## AuZn5 intermetallic (P-62m, no. 189), (10-10)-oriented surface, 8.2 Å film
r2SCAN+SOC results
work function: 4.00 eV

## Pb6CdSnS8 (lead cadmium tin sulfide) (P2/m, no. 10), neutral sulfur vacancy (next to 2 Cd and 4 Pb), 32-atom cell
r²SCAN results
mean outward shift of the defect site's first shell of neighbours: -0.028 Å
largest shift of a host atom: 0.421 Å

## NbMn4In intermetallic (F-43m, no. 216), neutral niobium vacancy, 24-atom cell
HSE results
density of states within about 0.4 eV of the Fermi level: 0.282 states/eV per atom
spin polarisation near the Fermi level: -27.78 %
net spin moment of the cell: 60.44 μB
largest spin moment on one atom: 4.157 μB

## Pd2AuSe3 (palladium gold selenide) (P-3m1, no. 164), neutral gold vacancy, 36-atom cell
TM results
density of states within about 0.4 eV of the Fermi level: 0.412 states/eV per atom

## Ti3SiC, (001) film, about 12 Å thick (on the ordered crystal's own axes), with Ta for the outermost Ti
r²SCAN results
work function: 4.21 eV

## ScIn2GaO6 (Cm), neutral Ga-on-In antisite (site 1 of 2), 30-atom cell
r²SCAN results
mean outward shift of the defect site's first shell of neighbours: -0.129 Å
largest shift of a host atom: 0.310 Å

## UCoAs2 (P4/nmm), (100) surface, 7.8 Å film
r²SCAN results
density of states within about 0.2 eV of the Fermi level: 0.765 states/eV per atom
spin polarisation near the Fermi level: 46.60 %
largest spin moment on one atom: 2.025 μB

## B2AsP (P-4m2, no. 115)
r2SCANh results
calculated band gap: 1.79 eV

## ZrVO4 (zirconium vanadium oxide) (C2/m, no. 12), neutral oxygen vacancy (site 1 of 4), 36-atom cell
r²SCAN results
net spin moment of the cell: 8 μB
largest spin moment on one atom: 1.432 μB

## LiMgPtSb (F-43m), (110) surface, 9.1 Å film
r²SCAN results
surface energy: 0.48 J/m²

## MgAg3ZnGa intermetallic (P21/m, no. 11), (001)-oriented surface, 8.9 Å film
HSE results
remark: doubtful
work function: 4.00 eV

## AgGaAl5 intermetallic (P4/mmm, no. 123), neutral gallium vacancy, 28-atom cell
rMS-RPBEl results
density of states within about 0.4 eV of the Fermi level: 0.436 states/eV per atom

## BaScAuSe3 (barium scandium gold selenide) (P21/m, no. 11), (010)-oriented surface, 6.1 Å film
HSE results
ionization potential: 4.95 eV

## B2 IrAl (Pm-3m, no. 221), gold on the iridium site, 1 in 16
LDA results
density of states within about 0.4 eV of the Fermi level: 0.377 states/eV per atom

## Ti2TaMn intermetallic (P4/mmm, no. 123), (110)-oriented surface, 8.4 Å film
r²SCAN results
density of states within about 0.2 eV of the Fermi level: 0.926 states/eV per atom

## VCo3 intermetallic, (0001) thin film, about 14 Å thick
r²SCAN results
remark: doubtful
density of states within about 0.2 eV of the Fermi level: 0.610 states/eV per atom
spin polarisation near the Fermi level: -78.97 %
largest spin moment on one atom: 1.647 μB